Computed values

Task: estimate the SevenNet-l3i5 (machine-learned potential) result for Cl_O in tetragonal CuO4Rh2 in I41/amd (1 out of 16).
Answer: substitution energy E_sub 1.3 eV

Task: estimate the r2SCAN+rVV10 result for monoclinic AlGa3SeTe5 (010) in Cm (8.3-Å-thick slab).
Answer: EA 4.0 eV

Q: What does HSEsol give for monoclinic Cu5Mg (100) in C2/m (11.6-Å-thick slab) (remark: doubtful: it includes the strain energy of another functional's geometry)?
A: The surface energy γ is 1.7 J/m2.

Q: What does MACE-MPA-0 (machine-learned potential) give for monoclinic Ge3O18Pb2Si5 in Pm (remark: doubtful: the cell and its end members may not have kept one structure)?
A: The enthalpy of mixing ΔH_mix from the P-6c2 end members PbSi4O9 and PbGe4O9 is 20.08 meV/atom.

Q: What does r2SCAN+rVV10 give for a neutral Co-on-Sn antisite (6-fold site) in Co3Sn2 in R-3m (30-atom cell)?
A: The D(E) averaged from about 0.4 eV below to about 0.4 eV above EF is 0.613 states/eV per atom, the spin polarization near the Fermi level is -37.70 %, the total spin moment per cell is 30.05 μ_B and the maximum atom-resolved spin moment is 2.136 μ_B.

Task: estimate the r2SCAN+D3(BJ) result for an isolated sheet of monoclinic GaInS2 in Cm (3-layer stack) (remark: doubtful).
Answer: EA 3.7 eV

Q: What does PET-OMat-S (machine-learned potential) give for Fe4Co5 in I4/mmm?
A: The heat of formation is 0.0 eV atom⁻¹.

Task: estimate the HSE06 result for orthorhombic AgCu3 in Imma.
Answer: D(E) averaged from about 0.2 eV below to about 0.2 eV above EF 0.239 states/eV per atom

Task: estimate the HSE06 result for hexagonal Br2HK (11-20) in P63/mmc (5.1-Å-thick slab).
Answer: z_max − z_min of the slab's atomic positions 3.106 Å and shortest interatomic distance d_min 1.694 Å

Task: estimate the PBEsol result for a neutral B-on-P antisite (site 2 of 2) in B2NP in R3m (32-atom cell, from the pure elements).
Answer: defect formation energy 0.8 eV

Q: What does HSE06 give for the (110) surface of MgSc3Ir2 in P4/mmm (8.8 Å film) (remark: doubtful: it includes the strain energy of another functional's geometry)?
A: The surface energy γ is 1.6 J/m2.

Task: estimate the optB88-vdW result for a (100) thin film of InLu2Ni2 (about 7 Å thick, with yttrium in place of the outermost lutetium).
Answer: D(E) averaged from about 0.2 eV below to about 0.2 eV above EF 0.780 states/eV per atom

Q: What does PBEsol0 give for neutral Vac_S (next to 4 Pb and 2 Sn) in monoclinic CdPbS4Sn2 in Pm (32-atom host supercell)?
A: The calculated energy separation between the highest filled and lowest empty states is 0.712 eV.

Task: estimate the MACE-MPA-0 (machine-learned potential) result for P_C in tetragonal AlCSc2Zr in P4/mmm (1 out of 6).
Answer: substitution energy E_sub 0.4 eV

Task: estimate the r2SCAN result for hexagonal CdMgSe3Zn in P63mc.
Answer: effective mass of electrons 0.14 mₑ

Q: What does WC give for As_Si in trigonal Ca2Pt6Si3 in P31m (1 out of 9)?
A: The D(E) averaged from about 0.4 eV below to about 0.4 eV above EF is 0.401 states/eV per atom.

Task: estimate the BLYP result for W substituting for V (site 1 of 2) in CaV3Sb4 in Fmmm (1 in 12) (remark: doubtful: it includes the strain energy of another functional's geometry).
Answer: substitution energy E_sub 1.2 eV

Task: estimate the rVV10 result for La3ScI4Br4 in Cm.
Answer: bulk modulus K 19 GPa

Task: estimate the r2SCAN result for a (110) thin film of Fe2Ge (about 11 Å thick, with manganese in place of the outermost iron).
Answer: net magnetization 2.0 μB/atom

Q: What does LDA give for the (11-20) surface of CoCuSn4 in R-3m (4.4 Å film) (remark: doubtful: it includes the strain energy of another functional's geometry)?
A: The surface energy γ is 0.9 J/m2.

Task: estimate the r2SCAN result for a (11-20) thin film of AlPt2SiZn4 (thickness: approx. 10 Å, indexing: ordered cell, substitution: Pd for outermost Pt).
Answer: vacuum work function 4.8 eV

Task: estimate the PET-MAD-S 1.6+D3(BJ) (machine-learned potential) result for trigonal Bi2CsLiNa4 in P3m1.
Answer: heat of formation -0.5 eV atom⁻¹

Q: What does PBEsol give for monoclinic C2N3Ti3Zr2 (100) in C2/m (17.9-Å-thick slab)?
A: The surface energy γ is 3.8 J/m2.

Task: estimate the LDA result for tetragonal AgPdSn4 in P4/mmm (remark: doubtful).
Answer: D(E) averaged from about 0.4 eV below to about 0.4 eV above EF 0.466 states/eV per atom